Mg₁₄ZnCoO₁₆ (Pmmm); r2SCAN+U shifted to the HSE06 gap; direct absorption onset at α = 1 μm⁻¹: 5.76 eV; theoretical offset of the absorption onset above the band gap: 1.19 eV; direct absorption onset at α = 10 μm⁻¹: 6.45 eV; α_dir(589 nm): 0.00 per μm; ideal solar conversion efficiency of a 0.5 micron thick PV cell without phonon-assisted absorption: 0.0 %
Na₂CeCl₆ (R3̄); r2SCAN+rVV10 shifted to the HSE06 gap; direct absorption onset at α = 1 μm⁻¹: 3.46 eV; theoretical offset of the absorption onset above the band gap: 0.16 eV; direct absorption onset at α = 10 μm⁻¹: 3.52 eV; α_dir(589 nm): 0.00 per μm; ideal solar conversion efficiency of a 0.5 micron thick PV cell without phonon-assisted absorption: 1.5 %